Simulation summary

PET-OMat-S (machine-learned potential) gives Ba2SrCdTe4 (Imma, #74) (Imma ordering, 46% unlike pairs) an enthalpy of formation of -1.34 eV/atom.
HSE06 predicts that theta-aluminum(III) oxide (shear strain of +2.25% between the [100] and [010] directions) has a theoretical bandgap energy of 6.58 eV. As measured, unstrained Al2O3 (θ, C2/m) has a band gap of 7.4 eV.